DFT results

formula, system, theory, remark, quadrupole coupling eQVzz/h of ⁹¹Zr [MHz], net spin on the atom (in its Voronoi cell) [electrons]
monoclinic zirconium oxide, "N-Al pair (NO–AlZr), charge +1, spin 1/2, on the O site with 3 Zr at a mean 2.09 Å, about C1 symmetry, nucleus: Zr with 7 O at 2.01 to 2.37 Å, 2.97 Å from the atom with the most spin", r²SCAN on HSE06 geometries, this charge is never the stable one, -38.3, 0.005